DFT results

Compound & System & Method & Remark & Thermochemical threshold energy at 0 K [eV] \\
\hline
gas-phase ion-pair formation e⁻ + GeMe3(OiPr) → GeMe2(OiPr)⁺ + CH3⁻ + e⁻ & - & ωB97M-V//ωB97X-D3(BJ) & not checked against measurements & 9.51 \\
dissociative electron capture by gaseous SnHF to give SnH⁻ and atomic fluorine & - & B2GP-PLYP-D3(BJ)//ωB97X-D3(BJ) & not checked against measurements & 3.82 \\
gas-phase dissociative electron attachment e⁻ + CH3C≡CH → CH3CC⁻ + H & parent molecule: propyne & r2SCAN-D4//ωB97X-D3(BJ) & not checked against measurements & 2.94 \\
dissociative electron capture by gaseous CaF2 to give CaF⁻ and atomic fluorine & - & CCSD(T)//ωB97X-D3(BJ) & not checked against measurements & 5.01 \\
dissociative attachment process e + PtF4 → F⁻ + PtF3 in the gas phase & - & CCSD(T)//ωB97X-D3(BJ) & not checked against measurements & -0.41 \\
gas-phase dissociative ionization e⁻ + CuEt → Cu⁺ + C2H5 + 2 e⁻ & - & ωB97M-V//ωB97X-D3(BJ) & not checked against measurements & 9.89 \\
gas-phase dissociative ionization e⁻ + TiCpMe2 → TiMe2⁺ + Cp + 2 e⁻ & - & r2SCAN-D4//ωB97X-D3(BJ) & not checked against measurements & 10.69 \\
electron-attachment-induced NCO loss from gas-phase SeCl(NCO) giving SeCl⁻ & - & ωB97M-V//ωB97X-D3(BJ) & not checked against measurements & 0.04 \\
the gas-phase dissociative ionization e⁻ + Rh(C5Me5)(C2H4) → Rh(C5Me5) + C2H4⁺ + 2 e⁻ & - & B2GP-PLYP-D3(BJ)//ωB97X-D3(BJ) & not checked against measurements & 12.72 \\
gas-phase dissociative ionization e⁻ + SnMe(NH2) → Sn(NH2) + CH3⁺ + 2 e⁻ & - & CCSD(T)//ωB97X-D3(BJ) & not checked against measurements & 12.27 \\
gas-phase dissociative electron attachment e⁻ + SnH2Et2 → SnHEt2⁻ + H & - & CCSD(T)//ωB97X-D3(BJ) & not checked against measurements & 1.52 \\
gas-phase dissociative ionization e⁻ + InMe2(CH2SiMe3) → InMe(CH2SiMe3)⁺ + CH3 + 2 e⁻ & - & B2GP-PLYP-D3(BJ)//ωB97X-D3(BJ) & not checked against measurements & 8.21 \\
gas-phase ion-pair formation e⁻ + GeCl3(NHtBu) → GeCl2(NHtBu)⁺ + Cl⁻ + e⁻ & - & r2SCAN-D4//ωB97X-D3(BJ) & not checked against measurements & 7.54 \\
gas-phase ion-pair formation e⁻ + Ta(NtBu)(NH2) → Ta(NtBu)⁺ + NH2⁻ + e⁻ & - & B2GP-PLYP-D3(BJ)//ωB97X-D3(BJ) & not checked against measurements; spin-contaminated; a ground state's spin is unsure & 10.15 \\
the gas-phase dissociative ionization e⁻ + TaPhF4 → TaPhF3⁺ + F + 2 e⁻ & - & ωB97M-V//ωB97X-D3(BJ) & not checked against measurements & 12.71 \\
the gas-phase dissociative ionization e⁻ + SnH → Sn + H⁺ + 2 e⁻ & - & r2SCAN-D4//ωB97X-D3(BJ) & not checked against measurements; an atom's spin-orbit lowering may be too small & 16.14 \\
the gas-phase dissociative electron attachment e⁻ + NHBr2 → NHBr + Br⁻ & - & r2SCAN-D4//ωB97X-D3(BJ) & not checked against measurements & -1.79 \\
gas-phase electron-impact dissociative ionization CuS + e⁻ → Cu⁺ + S + 2e⁻ & - & B2GP-PLYP-D3(BJ)//ωB97X-D3(BJ) & not checked against measurements & 10.64 \\
gas-phase dissociative electron attachment e⁻ + SiMeBr → SiBr⁻ + CH3 & - & CCSD(T)//ωB97X-D3(BJ) & not checked against measurements & 1.71 \\
gas-phase ion-pair formation e⁻ + Co(MeCp)(CO) → Co(CO)⁺ + MeCp⁻ + e⁻ & - & ωB97M-V//ωB97X-D3(BJ) & not checked against measurements & 8.75 \\
the gas-phase dissociative ionization e⁻ + AlH(OH2) → Al(OH2) + H⁺ + 2 e⁻ & - & r2SCAN-D4//ωB97X-D3(BJ) & not checked against measurements; a structure keeps a stray imaginary mode & 16.58 \\
the gas-phase dissociative electron attachment e⁻ + RhOF2 → RhF2 + O⁻ & - & r2SCAN-D4//ωB97X-D3(BJ) & not checked against measurements & 2.30 \\
dissociative electron attachment to gas-phase WH producing W⁻ and H & - & B2GP-PLYP-D3(BJ)//ωB97X-D3(BJ) & not checked against measurements & 1.84 \\
SiF3 + H⁺ + 2e⁻ channel in the electron ionization of gas-phase SiHF3 & - & B2GP-PLYP-D3(BJ)//ωB97X-D3(BJ) & not checked against measurements & 17.75 \\